Computed values

* otherwise H-covered 4H-SiC(000-1) with bilayer steps, reaction BH2* → BH* + H* (decomposition of an adsorbed fragment; the group's H moves to a surface Si atom that is two bonds from its site) at two neighbouring atoms of a step's edge (Si-BH2 and bare Si), 2.62 nm² cell: r2SCAN+rVV10 d(H-Si) of the new bond, product 1.50 angstrom